Simulation summary

bare W(110) surface, reaction [C8H17S]* + Mo(CO)6 → [C8H17S]Mo(CO)5* + CO at a full inhibitor layer of 1-octanethiol (bound by OctSH → C8H17S* + ½ H2; 6.1 per nm²), cell footprint 1.48 nm²
functional: r²SCAN+rVV10
remark: not checked against measurements; from a constrained structure, not a true saddle
apparent activation energy relative to the separated reactants: 3.82 eV
energy barrier with respect to the adsorbed state: 4.12 eV

Ru(0001) with a (2×2) overlayer of 0.25 ML O in hcp hollow sites, reaction Ru(tmm)(CO)3 → Ru(tmm)(CO)2* + CO* (Ru(tmm)(CO)3 = tricarbonyl(trimethylenemethane)ruthenium) at a full inhibitor layer of (dimethylamino)trimethylsilane (bound by SiMe3(NMe2) → SiC3H9* + C2H6N*; 1.1 per nm²), less one molecule per cell,, cell footprint 1.76 nm²
functional: rev-vdW-DF2//r²SCAN+rVV10
remark: not checked against measurements
apparent activation energy relative to the separated reactants: -2.18 eV
energy barrier with respect to the adsorbed state: 0.34 eV
change in transition-state energy on inhibition, inhibited minus uninhibited, most favourable site on each surface: 0.19 eV
ΔE, separated reactants → adsorbed products: -2.74 eV

amorphous HfO2 with 6.7 OH per nm², carrying the product of O-H* + RuCpEt(CO)2 → O-RuEt(CO)2* + CpH, reaction RuEt(CO)2* + H2 → RuH(CO)2* + C2H6, cell footprint 1.19 nm²
functional: r²SCAN+rVV10
remark: not checked against measurements; one patch of a glass that a learned potential made; the precursor's own reaction is doubtful
apparent activation energy relative to the separated reactants: 0.42 eV
largest on-path barrier, referenced to a local minimum along the path: 0.29 eV
ΔE, separated reactants → adsorbed products: -0.71 eV
reaction energy between isolated reactants and isolated products: -0.74 eV

pristine (100) surface of TiN, reaction Ru(tmm)(CO)3 → Ru(tmm)(CO)2* + CO* (Ru(tmm)(CO)3 = tricarbonyl(trimethylenemethane)ruthenium) at a full inhibitor layer of benzoic acid (bound by PhCOOH → C7H5O2* + ½ H2; 5.6 per nm²), cell footprint 1.78 nm²
functional: rev-vdW-DF2//r²SCAN+rVV10
remark: not checked against measurements; a surface atom is drawn up, over an unknown barrier; from a constrained structure, not a true saddle
apparent activation energy relative to the separated reactants: 6.74 eV
energy barrier with respect to the adsorbed state: 7.07 eV
change in transition-state energy on inhibition, inhibited minus uninhibited, most favourable site on each surface: 7.04 eV

a-SiO<sub>2</sub> (4.1 OH/nm²), reaction O-H* + MoO2Cl2 → O-MoO2Cl* + HCl at a full inhibitor layer of benzoic acid (bound by PhCOOH + OH* → C7H5O2* + H2O; 3.4 per nm²), cell footprint 1.45 nm²
functional: ωB97M-V//r²SCAN+rVV10
remark: not checked against measurements; one patch of a glass that a learned potential made; the slab has a lower form
apparent activation energy relative to the separated reactants: 1.04 eV
energy barrier with respect to the adsorbed state: 1.58 eV
ΔE, separated reactants → adsorbed products: 0.86 eV
reaction energy between isolated reactants and isolated products: 0.61 eV